Computed values

TiMo2Sn (space group Ama2) was studied in DFT (r2SCAN), where its N(EF) with SOC equals 0.40 per eV per atom. Ag2Au7Ge2 (space group Immm) was studied in DFT (r2SCAN), where its N(EF) with SOC equals 0.28 per eV per atom. Within DFT (r2SCAN), TiTaMo6 (space group Amm2) is found to have a N(EF) with SOC of 0.55 per eV per atom. SnSbTe2 (space group P4/mmm) was studied in r2SCAN+rVV10, where its N(EF) with SOC equals 0.57 per eV per atom.